ScIrBi (F-43m), (110) slab, 9.0 Å slab / DFT (LDA) / work function φ: 4.03 eV
VCoNi<sub>2</sub>Si<sub>5</sub> (Imm2), (100) slab, 5.7 Å slab / DFT-PBEsol / work function φ: 4.84 eV
palladium tetrafluoride (Fdd2), (100) slab, 13.8 Å slab / DFT (LDA) / work function φ: 8.91 eV
NbNiSi<sub>2</sub> (P4/nmm), (100) slab, 3.5 Å slab / TM / work function φ: 4.66 eV
MgZrZn2 (P4/mmm), (110) surface, 6.5 Å film / hybrid DFT (HSE06) / work function φ: 3.73 eV
Co4PdAl5 (P4/mmm), (101) surface, 11.0 Å film / DFT (r2SCAN) / work function φ: 4.17 eV
Re<sub>3</sub>Ru (Imm2), (100) slab, 6.8 Å slab / DFT (r2SCAN) / work function φ: 4.57 eV
Mg<sub>2</sub>Sc<sub>3</sub>Cu (P4/mmm), (110) slab, 9.2 Å slab / OFR2 / work function φ: 3.44 eV
TaNbMnB<sub>4</sub> (Imm2), (010) slab, 4.8 Å slab / DFT (r2SCAN) (remark: doubtful) / work function φ: 4.78 eV
Au<sub>2</sub>Ag<sub>7</sub> (P-62m), (10-10) slab, 13.7 Å slab / DFT-PBEsol / work function φ: 4.69 eV
MoVSeTe3 (C2/m), sheet, 1 layer / DFT (LDA) (remark: doubtful) / work function φ: 5.36 eV
ScTa<sub>2</sub>Ru (Immm), (010) slab, 9.0 Å slab / DFT (LDA) / work function φ: 4.10 eV